Computed values

W2MoS5Se, Bi_{S} center (site 4 of 5) in a sheet, 1 out of 15 by PBEsol → net spin moment of the cell 0.955 μB, largest spin moment on one atom 0.203 μB
triclinic InGa5P6 [P1, No. 1], Va_{P}^0 center (site 3 of 6), 24-atom supercell by HSE06 (remark: doubtful) → net spin moment of the cell 0.000 μB, largest spin moment on one atom 0.000 μB
orthorhombic SnSiO4 [Cmmm, No. 65], Va_{Sn}^0 center, +2% biaxial strain in the (001) plane ({001} in the parent tetragonal cell), 24-atom supercell by r2SCAN (remark: doubtful: the moment doesn't fit the electron count, so bands are partly filled on this k-mesh) → net spin moment of the cell 2.416 μB, largest spin moment on one atom 0.293 μB
GaZnInO4 [R3m], N substituting for O (next to 1 Ga and 3 In), 1 in 16 by r2SCAN → net spin moment of the cell 1 μB, largest spin moment on one atom 0.487 μB
cubic BAs [F-43m, No. 216], As_{i}^0 center, 54-atom supercell by PBE (remark: doubtful: the moment doesn't fit the electron count, so bands are partly filled on this k-mesh) → net spin moment of the cell 0.675 μB, largest spin moment on one atom 0.163 μB
monoclinic In4AlP4As [Cm, No. 8], As_{i}^0 center, 30-atom supercell by LAK (remark: doubtful) → net spin moment of the cell 1 μB
6H-ZnS, Br_{S} center (site 3 of 3), 16.7% Br doping by PBE (remark: doubtful) → net spin moment of the cell 0.245 μB, largest spin moment on one atom 0.066 μB
trigonal Sr2H3I [P-3m1, No. 164], Te_{I} center, 1 out of 4 by PBEsol (remark: doubtful) → net spin moment of the cell 0.205 μB, largest spin moment on one atom 0.018 μB
orthorhombic Li2GeO3 [Cmc21, No. 36], F_{O} center (4-fold site), 1 out of 18 by PBE → net spin moment of the cell 1 μB, largest spin moment on one atom 0.135 μB
monoclinic Ga2Al3As3Sb2 [Cm, No. 8], Va_{Sb}^0 center (next to 4 Al), 30-atom supercell by PBEsol (remark: doubtful: the moment doesn't fit the electron count, so bands are partly filled on this k-mesh) → net spin moment of the cell 0.549 μB, largest spin moment on one atom 0.039 μB
α-LiAlO2 [R-3m], Cd substituting for Al, under +1% of biaxial strain in the (0001) plane ({111} on the underlying cubic axes), 25% Cd by SCAN → net spin moment of the cell 1 μB, largest spin moment on one atom 0.139 μB
trigonal Ti2Sn3S5Se5 [P3m1, No. 156], Sb_{Sn} center (site 3 of 3), 11.1% Sb doping by LDA (remark: doubtful) → net spin moment of the cell 0.000 μB, largest spin moment on one atom 0.000 μB
rhombohedral YScO3 [R32, No. 155], F_{O} center (site 1 of 2), 1 out of 18 by r2SCAN → net spin moment of the cell 1 μB, largest spin moment on one atom 0.180 μB
Ge3Si3N8 [Pm], neutral Ge vacancy (site 2 of 3), 28-atom cell by PBE+D3 → net spin moment of the cell 4 μB, largest spin moment on one atom 0.842 μB
α-NaAlO2, Va_{Al}^0 center, biaxially strained by +1.2% in the (0001) plane (ordered-cell indices), supercell of 28 atoms by LAK → net spin moment of the cell 3 μB, largest spin moment on one atom 0.384 μB
orthorhombic BaPbTi2O6 [Pmm2, No. 25], N_{O} center (site 4 of 4), 16.7% N doping by revTPSS → net spin moment of the cell 1 μB, largest spin moment on one atom 0.552 μB
cubic WO3 [Pm-3m, No. 221], Va_{W}^0 center, 32-atom supercell by PBE → net spin moment of the cell 6.002 μB, largest spin moment on one atom 0.700 μB
Ge5Si [Cm], neutral Ge vacancy (next to 2 Ge and 2 Si), 30-atom cell by HSE06 (remark: doubtful) → net spin moment of the cell 0.251 μB, largest spin moment on one atom 0.057 μB
monoclinic Na3BiO4 [P2/c, No. 13], Ge_{Bi} center, 1 out of 4 by r2SCAN+rVV10 → net spin moment of the cell 1 μB, largest spin moment on one atom 0.413 μB
InGa2Al3Te6, Cd_{Ga} center in a sheet, 1 out of 6 by HSE03 → net spin moment of the cell 1 μB, largest spin moment on one atom 0.087 μB
trigonal MgZnO2 [P3m1, No. 156], La_{Mg} center (site 2 of 2), 25% La doping by PBE (remark: doubtful) → net spin moment of the cell 0.094 μB, largest spin moment on one atom 0.023 μB
α-LiH2N [I-4, No. 82], C_{N} center, 12.5% C doping by PBEsol → net spin moment of the cell 1 μB
hexagonal K3As [P63/mmc, No. 194], Se_{As} center, 1 out of 6 by LDA (remark: doubtful) → net spin moment of the cell 0.000 μB, largest spin moment on one atom 0.000 μB
monoclinic Mg2CdZnO4 [C2/m, No. 12], N_{O} center (next to 1 Cd, 3 Mg and 2 Zn), 12.5% N doping by PBEsol (remark: doubtful) → net spin moment of the cell 1 μB, largest spin moment on one atom 0.379 μB
monoclinic YNbO4 [P2/c, No. 13], Y_{i}^0 center, 24-atom supercell by PBE → net spin moment of the cell 1 μB, largest spin moment on one atom 0.346 μB
monoclinic InGaAl4As6 [P2, No. 3], Va_{As}^0 center (next to 2 Al, 1 Ga and 1 In), 24-atom supercell by WC (remark: doubtful) → net spin moment of the cell 0.333 μB, largest spin moment on one atom 0.029 μB
t-ZrO2, Nb_{Zr} center, 1 out of 8 by vdW-DF-cx → net spin moment of the cell 1 μB, largest spin moment on one atom 0.720 μB
anatase HfO2 [I41/amd], neutral Hf vacancy, 30-atom cell by r2SCAN → net spin moment of the cell 4 μB, largest spin moment on one atom 0.625 μB
Bi2Te3, Zn_{Bi} center in a sheet, 12.5% Zn doping by PBEsol+D3(BJ) (remark: doubtful) → net spin moment of the cell 0.011 μB, largest spin moment on one atom 0.001 μB
tetragonal Ga2NAs [P-4m2, No. 115], N_{i}^0 center, 32-atom supercell by LDA (remark: doubtful: the moment doesn't fit the electron count, so bands are partly filled on this k-mesh) → net spin moment of the cell 0.827 μB, largest spin moment on one atom 0.110 μB
hexagonal YAuO2 [P63/mmc, No. 194], F_{O} center, doped at 1 in 16, biaxially strained by -1.5% in the (0001) plane by PBEsol (remark: doubtful: the moment doesn't fit the electron count, so bands are partly filled on this k-mesh) → net spin moment of the cell 0.893 μB, largest spin moment on one atom 0.158 μB
SnGe3Si2N8 [Pm], Bi substituting for Ge (site 1 of 3), 1 in 6 by PBE (remark: doubtful) → net spin moment of the cell 0.333 μB, largest spin moment on one atom 0.045 μB